## W native oxide, modeled as a-WO3 with 4.1 OH/nm², bis(dimethylamino)dimethylsilane adsorbed, simulation cell cross-section 1.46 nm²
rev-vdW-DF2//r²SCAN+rVV10 results
remark: not checked against measurements; one patch of a glass that a learned potential made
molecular adsorption energy (negative if bound): -1.08 eV

## a-InGaZnO4 at a low density of 5.53 g/cm³, In atom (bonded to 4 O and 1 H; to 4 O without the defect; 1.98 Å from the defect) at interstitial H (charge -1; as H on metal; nearest metals Zn at 1.6 Å, In at 2.0 Å, Zn at 3.2 Å, Zn at 3.3 Å and In at 3.7 Å)
HSE06 on r²SCAN geometries results
remark: such values missed their lab check, which had only other elements; a learned potential made the glass; usually not the lowest form at this charge
¹¹⁵In C_Q: 215 MHz

## BH2I adsorbed on Mo(321)
rev-vdW-DF2 results
ΔE_ZPE,ads: 0.01 eV
net adsorbate charge (Bader partitioning of the electron density): -0.82 e
adsorption-induced work function change at a coverage of one adsorbate per 1.11 nm²: -0.11 eV
highest-frequency harmonic mode of the adsorbate: 2062 cm-1

## magnesium- and silicon-codoped wurtzite AlN, with 12.5% and 12.5% of cation sites occupied, respectively, fully relaxed, one Al36Mg6Si6N48 SQS, uniform switching through the layered hexagonal (P6_3/mmc) structure
PBEsol results
remark: not checked against measurements
polarisation switching barrier: 191.4 meV per formula unit
energy difference between the reversed and initial states at fixed dopant positions: -1.1 meV per formula unit
spontaneous polarization Ps (half the switched charge along c): 133.5 μC cm⁻²

## gas-phase reaction CF2Cl2 → CFCl2 + F
PBE0-D3(BJ) results
C-F bond length to the leaving ligand in the reactant: 1.327 Å
total bond order to the leaving ligand (Wiberg-Mayer analysis): 0.92
relaxed force constant of the breaking bond: 556 N/m
net Bader charge on the leaving group in the reactant: -0.64 e
non-ZPE-corrected dissociation energy to fragments in their unrelaxed geometries: 484 kJ/mol

## diamond (C), fluorine on a lattice site (FC), total magnetic moment 1 μB for q = +2 and 0 μB for q = +1
HISS results
remark: may be a broken-symmetry spin state; the carrier changes its orbital on the way; such barriers missed their lab check, and real ones can be far lower
classical barrier for hole capture at charge state +1 (configuration-coordinate diagram): 0.00 eV
Marcus activation energy for hole capture by the defect in charge state +1: 0.00 eV

## amorphous In-Zn oxide (In:Zn = 1:5), O atom (bonded to 1 In and 3 Zn; 3.86 Å from the defect) at an O vacancy holding two H (charge +2; as one H on metal and a hydroxyl; the missing O was bonded to 3 In; nearest metals In at 2.1 Å, In at 2.2 Å, In at 2.9 Å, Zn at 3.5 Å and In at 3.6 Å)
r2SCAN results
remark: such values missed their lab check; a learned potential made the glass
¹⁷O quadrupole coupling constant (C_Q): 1.51 MHz
quadrupolar asymmetry parameter ηQ: 0.28

## bare C54 TiSi2(001) surface, reaction Hf(NMe2)4 → Hf(NMe2)3* + NMe2* (Hf(NMe2)4 = tetrakis(dimethylamido)hafnium) at a full inhibitor layer of butylphosphonic acid (bound by BuPO3H2 → PC4H10O3* + H*; 3.8 per nm²), simulation cell cross-section 1.57 nm²
r²SCAN+rVV10 results
remark: not checked against measurements; from a constrained structure, not a true saddle; the slab has a lower form; the top may be a constrained point on the way into the layer
saddle-point energy relative to the isolated reactants: 1.10 eV
ETS − EIS, with the adsorbed state as initial state (IS): 1.95 eV
ΔE‡ shift of the TS level by the inhibitor (inhibited − uninhibited, best site on each): 3.92 eV

## wurtzite AlN with La on 16.7% of the cation sites, (0001) film at +3% biaxial strain, one quasi-random Al40La8N48 cell, uniform polarization reversal through the layered hexagonal structure
LDA results
remark: not checked against measurements
polarisation switching barrier: 273.5 meV per formula unit
energy difference between the reversed and initial states at fixed dopant positions: 9.0 meV per formula unit
spontaneous polarization Ps (half the switched charge along c): 109.2 μC cm⁻²

## nitrogen-containing SiO2 on the (001) surface of silicon, N atom (bonded to 3 Si at 1.71 to 1.83 Å; 3.4 Å from the defect's centre; 0.4 Å into the amorphous SiO2 from the interface) at a Si dangling bond (backed by three Si) (charge -1; 1.0 Å into the Si from the interface) in a stack
HSE06 results
remark: one small model of the interface
ground-state N partial charge from intrinsic atomic orbitals: -1.10 e

## amorphous In-Zn-O with In:Zn = 1:3, O atom (neighbours Zn at 1.92 Å (which has 4 O), In at 2.09 Å (6 O), In at 2.15 Å (5 O)), pristine, quenched model 1
HSE06 ΔSCF on r²SCAN geometries results
remark: not checked against measurements; a learned potential made the glass
O 1s XPS binding energy shift vs. the mean over O atoms in the defect-free film: -0.66 eV

## gas-phase dissociation Ru(CO)3(NMe3)⁺ → Ru(CO)3 + NMe3⁺
ωB97M-V//ωB97X-D3(BJ) results
remark: not checked against measurements
fragmentation energy at 0 K: 2.92 eV

## OH-terminated amorphous SiO2 (4.1 OH nm⁻²), WCl5 adsorbed on a full inhibitor layer of acetic acid (bound by AcOH + OH* → C2H3O2* + H2O; 3.4 per nm²), less one molecule per cell,, 1.45 nm² supercell, gas pressure 10 Pa
transition-state theory on optB88-vdW//r²SCAN+rVV10 results
remark: not checked against measurements; one patch of a glass that a learned potential made; the slab has a lower form; with estimated vibrations
log₁₀ of the equilibrium fractional surface coverage of the undissociated molecule at 400 °C, reactions excluded: -4.2

## antipolar o-ZrO2 (Pbca) with Sn substituted at 18.8% of the cation sites, 0 GPa, Zr26Sn6O64 quasirandom supercell, single configuration
r²SCAN+rVV10 results
mean atomic charge of Sn from Bader analysis: 2.60 e
mean atomic charge of Zr from Bader analysis: 2.69 e
mean atomic charge of O from Bader analysis: -1.34 e

## Ru in P6_3/mmc, As_Ru at the (0001) I2 stacking fault
PBEsol on r²SCAN geometries results
remark: not checked against measurements
segregation energy at the site closest to the fault plane (negative = bound): -0.570 eV

## gaseous Cu(nacnac)(PH3), name: (N,N'-dimethyl-2,4-pentanediiminato)(phosphine)copper
ωB97M-V without VV10//ωB97X-D3(BJ) results
remark: not checked against measurements
mean static electronic polarizability ⟨α⟩: 24.5 Å3

## Si (Fd-3m) doped with 1.56 at.% substitutional Ga (7.7×10²⁰ cm⁻³), neutral dopants in a periodic supercell, undoped r2SCAN lattice parameters, without SOC
LAK on r²SCAN geometries results
remark: the same calculation in HSE06 missed its lab check
optical mass m_opt of the pristine host in the rigid-band approximation (RBA) at equivalent hole doping: 0.380 m_0
unscreened ħω_p (undoped host, rigid bands, same hole concentration): 1.68 eV

## product complex of the gas-phase protolysis RuCp2 + N2H4 → Ru(NH2NH)Cp + CpH, singlet state
PW6B95-D3(BJ)//ωB97X-D3(BJ) results
remark: not checked against measurements
H − H(separated reactants) at 298 K: 133.4 kJ/mol

## S at the Ir(111)/TiN(001) coincidence interface, interfacial solute density of one atom per 1.02 nm², 16:11 surface cells in coincidence at 4.3°, TiN side strained by 3.6% and 0.3%
r2SCAN results
remark: this method missed its lab check; an idealized interface, with no sites tried inside the TiN
Rice-Wang strengthening energy per solute atom (positive = strengthening, negative = embrittling), solute remaining on the Ir surface: -3.59 eV
solute-induced change in work of separation, with the solute on the Ir side after fracture: -0.56 J m⁻²

## I atom elimination from ScI2 upon gas-phase electron capture to leave the ScI⁻ anion
CCSD(T)//ωB97X-D3(BJ) results
remark: not checked against measurements
thermochemical threshold at 0 K: 2.16 eV

## amorphous In-Zn oxide (In:Zn = 5:1), O atom (of a hydroxyl; neighbours In at 2.13 Å (which has 6 O), In at 2.42 Å (5 O), In at 2.50 Å (6 O), In at 2.62 Å (5 O); H at 1.014 Å; 1.01 Å from the defect) at interstitial H (charge -1; as a hydroxyl; nearest metals In at 2.5 Å, In at 2.6 Å, In at 2.6 Å, In at 2.7 Å and In at 3.0 Å)
LAK on r²SCAN geometries results
remark: such values missed their lab check; a learned potential made the glass; it may ionize in a larger cell; metals trap two of the electrons, and in HSE06 such forms are almost never as stable as charge +1; includes a lasting rearrangement of the glass
¹⁷O quadrupole coupling constant (C_Q): -4.26 MHz
quadrupolar asymmetry parameter ηQ: 0.11

## gas-phase reaction Ge2H6 → GeH2(GeH3) + H
ωB97M(2)//PBE0-D3(BJ) results
bond dissociation enthalpy at 298 K: 346.9 kJ/mol

## HfO4Zr in Pc, carbon replacing oxygen (CO), polar orthorhombic phase, Hf and Zr in alternate (001) planes, charge -2, on the O site with 2 Hf at 2.12 to 2.24 Å and 2 Zr at 2.15 to 2.26 Å, atom: Hf with 6 O at 2.07 to 2.27 Å and 1 C at 2.09 Å, 2.1 Å from the defect
r2SCAN results
ground-state q_Bader(Hf): 2.51 e
change in Hf Bader charge relative to the perfect crystal: -0.15 e

## monoclinic ZrO2, space group P21/c, with Ba on 6.25% and Mo on 6.25% of cation sites, 0 GPa, Zr28Ba2Mo2O64 quasirandom supercell, single configuration
r²SCAN+rVV10 results
remark: the monoclinic phase is strongly distorted
mass density ρ: 5.764 g/cm^3
effective frequency of the polar phonons: 301 cm-1